First-principles data

an As2Te3(001)/HfGeTe4(010) heterostructure was studied in r2SCAN+rVV10 with HSE06 band edges, where its valence band offset E_v(As2Te3) − E_v(HfGeTe4) equals -0.06 eV and its conduction band offset E_c(As2Te3) − E_c(HfGeTe4) equals -0.05 eV.

Within r2SCAN+rVV10, Cu3Al(100) with a Sn(100) overlayer is found to have an ideal work of separation of 1.79 J m⁻², a d_min (film–substrate) of 2.62 angstrom and a Φ(Sn) − Φ(Cu3Al) of -0.75 eV.

Within r2SCAN+rVV10 with HSE06 band edges, a PtGe2(110) contact on Cu3VS4(110) (remark: this method failed a lab check: a barrier's change between two metals on one substrate) is found to have an electron Schottky barrier of 0.85 eV and a hole Schottky barrier of 1.16 eV.

Within r2SCAN with HSE06 band edges, crystalline MoW on amorphous ZrO2 with 4.5 O/nm² between them (remark: a learned potential made the glass; doubtful) is found to have a hole Schottky barrier of 3.829 eV.

a RuSi(110)/BP(110) heterostructure was studied in r2SCAN+rVV10 with HSE06 band edges, where its valence band offset E_v(RuSi) − E_v(BP) equals 0.84 eV and its conduction band offset E_c(RuSi) − E_c(BP) equals -0.41 eV.

Within r2SCAN+rVV10, CaSO4(010) with an YAg(100) overlayer (remark: this method failed a lab check: work of separation) is found to have an ideal work of separation of 0.70 J m⁻².

Within r2SCAN+rVV10, Au(111) bonded to β-NaFeO2-structured MgSiN2(100) (remark: this method failed its lab check) is found to have an ideal work of separation of 1.42 J m⁻², a W_ad (capped at 2γ_metal) of 1.42 J m⁻² and a wetting angle of 81 degrees.

GaAs(110) with a TiTe2(0001) overlayer was studied in r2SCAN+rVV10 (remark: this method failed a lab check: work of separation), where its ideal work of separation equals 0.24 J m⁻².

Os(0001) bonded to SiO2(110) (rutile type) was studied in r2SCAN+rVV10 (remark: this method failed a lab check: a work of adhesion's change between two substrates), where its ideal work of separation equals 1.42 J m⁻², its W_ad (capped at 2γ_metal) equals 1.42 J m⁻² and its wetting angle equals 128 degrees.

a Nb3Sb/α-Ga2O3(11-20) Schottky contact was studied in r2SCAN, where its interfacial energy equals -1.69 J m⁻².

Within r2SCAN, a RuAl/6H-SiC(0001) Schottky contact is found to have an interfacial energy of 2.15 J m⁻².

an In(001) contact on Ca2GeO4(100) was studied in r2SCAN+rVV10 with HSE06 band edges (remark: this method failed a lab check: a barrier's change between two metals on one substrate), where its electron Schottky barrier equals 1.55 eV and its hole Schottky barrier equals 3.90 eV.